Simulation summary

Within HSE, interstitial Al in β-Si3N4 (space group P63/m) (remark: a lower state may be missing; a further charge may be stable; this method missed its lab check) is found to have a highest thermodynamically stable charge state of 3 e.
Phosphorus in an interstitial position in zircon-type HfSiO4 was studied in HSE (remark: a lower state may be missing; a further charge may be stable; this method missed its lab check), where its highest thermodynamically stable charge state equals 5 e.
Cobalt in an interstitial position in zinc-blende AlP was studied in HSE (remark: a lower state may be missing; a charge may not be stable; this method missed its lab check), where its highest thermodynamically stable charge state equals 2 e.
A tin dopant on a germanium site in quartz-type GeO2 was studied in DD-RSH-CAM (remark: the carriers may be the host's own; a charge may not be stable), where its highest thermodynamically stable charge state equals 2 e.
Within r2SCAN with HSE06 band edges, an yttrium dopant on a magnesium site in sellaite (MgF2) (remark: a further charge may be stable; this method missed its lab check) is found to have a highest thermodynamically stable charge state of 1 e and a lowest thermodynamically stable charge state of 0.00 e.
Ge on Al's site in Al7BN8 (space group Cm) (an ordered alloy, on the 4b site with 4 N neighbours at a mean 1.88 Å) was studied in HSE (remark: a lower state may be missing; this method missed its lab check), where its highest thermodynamically stable charge state equals 1 e.
Within r2SCAN+rVV10 with HSE06 band edges, a phosphorus dopant on a cadmium site in greenockite (CdS) (remark: a further charge may be stable) is found to have a highest thermodynamically stable charge state of 3 e and a lowest thermodynamically stable charge state of 1 e.
Within DD-RSH-CAM, a cadmium dopant on a carbon site in 4H-SiC (site 2b, first coordination shell 4 × Si, average site–Si distance 1.88 Å) (remark: a further charge may be stable) is found to have a highest thermodynamically stable charge state of 4 e.
Manganese in an interstitial position in 2H-WSe2 was studied in HSE (remark: a lower state may be missing; a further charge may be stable; this method missed its lab check), where its highest thermodynamically stable charge state equals 2 e and its lowest thermodynamically stable charge state equals 0.00 e.
Within HSE, Ti on Mo's site in 3R-MoS2 (space group R3m) (remark: a further charge may be stable; this method missed its lab check) is found to have a highest thermodynamically stable charge state of 0.00 e and a lowest thermodynamically stable charge state of -2 e.
Interstitial Cr in diamond cubic Si (space group Fd-3m) was studied in DD-RSH-CAM (remark: a lower state may be missing; this method missed its lab check), where its highest thermodynamically stable charge state equals 1 e and its lowest thermodynamically stable charge state equals 0.00 e.
Mo on Ge's site in cristobalite-like GeSe2 (space group I-42d) was studied in r2SCAN+rVV10 with HSE06 band edges (remark: a charge may not be stable), where its highest thermodynamically stable charge state equals 2 e.
Zinc in an interstitial position in α-SnO (space group P4/nmm) was studied in DD-RSH-CAM (remark: a further charge may be stable; a lower state may be missing; this method missed its lab check), where its highest thermodynamically stable charge state equals 2 e and its lowest thermodynamically stable charge state equals 0.00 e.
Lithium in an interstitial position in CdI2-type HfS2 was studied in DD-RSH-CAM (remark: a lower state may be missing; this method missed its lab check), where its highest thermodynamically stable charge state equals 1 e and its lowest thermodynamically stable charge state equals 0.00 e.
A zinc dopant on a titanium site in cubic SrTiO3 (space group Pm-3m) was studied in DD-RSH-CAM, where its highest thermodynamically stable charge state equals 2 e and its lowest thermodynamically stable charge state equals -2 e.
the Sn vacancy in free-standing puckered monolayer SnS was studied in dielectric-dependent range-separated hybrid r2SCAN, where its q_max (stable charge states) equals 2 e and its minimum stable charge state equals -2 e.
A fluorine dopant on an arsenic site in GaAs was studied in r2SCAN with HSE06 band edges (remark: a further charge may be stable), where its highest thermodynamically stable charge state equals 2 e and its lowest thermodynamically stable charge state equals 0.00 e.
A platinum dopant on an aluminum site in monoclinic GaAl7N8 (space group Cm) (chemically ordered alloy, 2a site, 4 N neighbors, mean bond length 1.90 Å) was studied in r2SCAN with HSE06 band edges (remark: a charge may not be stable), where its highest thermodynamically stable charge state equals 3 e.
A silver dopant on a lead site in orthorhombic perovskite PbZrO3 (space group Pbam) (4h lattice site, first shell of 8 O atoms, mean neighbour separation 2.73 Å) was studied in HSE, where its highest thermodynamically stable charge state equals 1 e.
Interstitial Ta in cubic BAs (space group F-43m) was studied in HSE (remark: a lower state may be missing; a charge may not be stable; this method missed its lab check), where its highest thermodynamically stable charge state equals 2 e.
Within HSE, tantalum in an interstitial position in AlN (remark: a lower state may be missing; a further charge may be stable; this method missed its lab check) is found to have a highest thermodynamically stable charge state of 5 e and a lowest thermodynamically stable charge state of -1 e.
Within DD-RSH-CAM, a gallium dopant on a dysprosium site in cubic Dy2O3 (space group Ia-3) (Wyckoff 8a site, 6-fold coordinated by O, mean neighbour distance 2.28 Å) (remark: the carriers may be the host's own; a charge may not be stable; a further charge may be stable) is found to have a highest thermodynamically stable charge state of 2 e.
A zirconium dopant on a gallium site in beta-Ga2O3 (space group C2/m) (at the 4i position with 6 O nearest neighbours at 2.00 Å on average) was studied in DD-RSH-CAM (remark: this method missed its lab check), where its highest thermodynamically stable charge state equals 1 e and its lowest thermodynamically stable charge state equals 0.00 e.
Within DD-RSH-CAM, a zinc dopant on an aluminum site in CuAu-I GaAlAs2 (chemically ordered alloy) (remark: this method missed its lab check) is found to have a highest thermodynamically stable charge state of 0.00 e and a lowest thermodynamically stable charge state of -1 e.
A chromium dopant on an indium site in InAs was studied in DD-RSH-CAM (remark: this method missed its lab check), where its highest thermodynamically stable charge state equals 0.00 e and its lowest thermodynamically stable charge state equals -1 e.
Within DD-RSH-CAM, Ga on Y's site in YAG (Y3Al5O12) (space group Ia-3d) is found to have a highest thermodynamically stable charge state of 3 e and a lowest thermodynamically stable charge state of -2 e.
Er on Hf's site in HfZrO4 (space group Cmmm) was studied in HSE (remark: a lower state may be missing; the carriers may be the host's own; a charge may not be stable; a further charge may be stable; not checked against measurements), where its highest thermodynamically stable charge state equals 1 e.
Within r2SCAN with HSE06 band edges, a carbon dopant on an oxygen site in polar orthorhombic ZrO2 (site 4a, local environment Zr: 3, O: 1, mean bond length at the site 2.23 Å) (remark: a further charge may be stable) is found to have a highest thermodynamically stable charge state of 4 e and a lowest thermodynamically stable charge state of -2 e.
Interstitial F in tetragonal PbTiO3 (space group P4mm) was studied in DD-RSH-CAM (remark: a lower state may be missing; a charge may not be stable; this method missed its lab check), where its highest thermodynamically stable charge state equals 3 e.
A silver dopant on a tantalum site in B-Ta2O5 was studied in r2SCAN with HSE06 band edges (remark: a further charge may be stable; a lower state may be missing; the carriers may be the host's own; a charge may not be stable), where its highest thermodynamically stable charge state equals 4 e.
Substitutional germanium in trigonal Te (space group P3121) was studied in r2SCAN+rVV10 with HSE06 band edges (remark: a further charge may be stable; this method missed its lab check), where its highest thermodynamically stable charge state equals 0.00 e and its lowest thermodynamically stable charge state equals -2 e.
Within HSE, a chlorine dopant on an oxygen site in rhombohedral LaAlO3 (remark: a further charge may be stable; this method missed its lab check) is found to have a highest thermodynamically stable charge state of 1 e and a lowest thermodynamically stable charge state of 0.00 e.